First-principles data

- gas-phase reaction MoOBr4 → MoBr4 + O: ωB97M(2)//PBE0-D3(BJ) (remark: not checked against measurements) bond dissociation enthalpy at 298 K 474.2 kJ/mol
- Bi in place of Pb at the 180° domain wall on (100) in tetragonal PbTiO3, with a and b clamped to SrTiO3, charge +1, defect at (0, 0, 0) of the non-polar parent's cell, one defect per 65 Å² of wall, wall moving held flat: r2SCAN+rVV10 (remark: not checked against measurements; uncorrected for its images' field, which can attract the wall) barrier for the wall to step through the defect (easier direction) 0.205 eV, barrier for the wall to step through the defect (harder direction) 0.469 eV
- amorphous Si2N2O, reaction Si-O + H2 → Si-H + H-O of one molecule with one Si-O bond, mean over 3 typical bonds: r2SCAN+rVV10 (remark: this method missed its lab check on reaction energies; a learned potential made the glass; at some sites the attacked bond doesn't fully break) reaction energy (from the free gas and the empty glass, negative if favourable) 2.08 eV
- (101) face of alpha-cristobalite SiO₂ carrying 4.9 hydroxyls per square nanometre as single silanols, surface O atom (bonded to Si, and to Sn of the adsorbate; 0.1 Å above the adsorbate-free surface's top heavy atom) beside the adsorbed product of the step O-H* + Sn(NMe2)4 → O-Sn(NMe2)3* + HNMe2, at a coverage of 0.61/nm²: r2SCAN on r2SCAN+rVV10 geometries (remark: the product may have lower forms) Bader charge of O (ground state) -1.46 e, Bader charge of O (with the core hole, counting its charge) -0.83 e
- CHC adsorbed on Ru(0001), slab area 1.02 × 10⁻¹⁴ cm² per cell: rev-vdW-DF2 mean formation energy per adsorbate (1.0 per nm², against CH4(g) and H2(g)) 1.84 eV, mean formation energy per adsorbate (2.9 per nm², against CH4(g) and H2(g)) 1.91 eV, mean formation energy per adsorbate (3.9 per nm², against CH4(g) and H2(g)) 1.97 eV, mean formation energy per adsorbate (4.9 per nm², against CH4(g) and H2(g)) 2.14 eV, mean formation energy per adsorbate (5.9 per nm², against CH4(g) and H2(g)) 2.24 eV, mean formation energy per adsorbate (6.9 per nm², against CH4(g) and H2(g)) 2.39 eV
- amorphous InGaZnO₄, In atom (with a share of the trapped electrons; neighbours O at 2.12, 2.14 and 2.17 Å; nearest metal Zn at 2.62 Å; 2.55 Å from the defect) at interstitial H (charge -1; as a hydroxyl; nearest metals In at 2.6 Å, Zn at 2.6 Å, Ga at 2.7 Å, Ga at 2.8 Å and In at 3.0 Å): HSE06 on r2SCAN geometries (remark: such values missed their lab check, which had only other elements; a learned potential made the glass; metals trap two of the electrons, and in HSE06 such forms are almost never as stable as charge +1; includes a lasting rearrangement of the glass) quadrupole coupling C_Q of ¹¹⁵In -389 MHz, field-gradient asymmetry η 0.43
- tetragonal HfO₂ in P42/nmc with Gd at 6.25% and Sc at 6.25% of the cation sites and O vacancies at 3.12% of the O sites for charge neutrality, no applied stress, one SQS realization with cell contents Hf₂₈Gd₂Sc₂O₆₂: LDA (remark: the same calculation in r2SCAN+rVV10 missed its lab check; the tetragonal cell is distorted, and is tetragonal only on average) energy relative to the polar Pca21 phase -17.4 meV per formula unit
- perovskite CaTiO₃ supercell of 8 formula units with 1 Ti replaced by Mg and another 2 by Ta, most stable configuration found, fully relaxed, P1 symmetry, pseudocubic a ≤ b ≤ c: LDA (remark: the same calculation in PBEsol on the r2SCAN+rVV10 structure missed its lab check) optical permittivity along a 5.58, optical permittivity along b 5.60, optical permittivity along c 5.46